Q: What does PET-OMAD-S (machine-learned potential) give for a neutral In-on-Te antisite (3-fold site) in Zr4InTe8 (R-3m) (26-atom cell, from the pure elements)?
A: The formation energy is 2.5 eV.

Task: estimate the r²SCAN+D4 result for a neutral vacancy on the potassium sublattice in HgNaKTe₂ (I4̄m2, no. 119) (25 atoms per supercell, pure elements as reference).
Answer: formation energy 3.1 eV

Q: What does PET-MAD-S 1.6 (machine-learned potential) give for a neutral vacancy on the lead sublattice in Cd₃PbSeTe₃ (Pmm2, no. 25) (32 atoms per supercell, pure elements as reference)?
A: The formation energy is 1.8 eV.

Q: What does vdW-DF2 give for a neutral aluminum antisite on the sulfur site (site 3 of 3) in Al₂S₃ (C2/m, no. 12) (60-atom supercell, Al-rich conditions) (remark: doubtful: it includes the strain energy of another functional's geometry)?
A: The formation energy is 1.8 eV.

Q: What does r2SCAN give for a neutral vacancy on the indium sublattice in InZr₂ScN (P4/mmm, no. 123) (30 atoms per supercell, pure elements as reference)?
A: The formation energy is 3.4 eV.

Q: What does PBEsol give for a neutral vacancy on the chromium sublattice in RhCrTi₂ (P4/mmm, no. 123) (32 atoms per supercell, pure elements as reference)?
A: The formation energy is 2.0 eV.

Task: estimate the PET-MAD-S 1.6 (machine-learned potential) result for a neutral vacancy on the indium sublattice (10-fold site) in In₉Au₄Pd₁₁ (Cmmm, no. 65) (48 atoms per supercell, pure elements as reference).
Answer: formation energy 1.0 eV

Task: estimate the r²SCAN+SOC result for a neutral hydrogen interstitial defect in Hf₆N₅ (C2/m, no. 12) (33-atom supercell, N-rich conditions) (remark: doubtful: it includes the strain energy of another functional's geometry).
Answer: formation energy -0.2 eV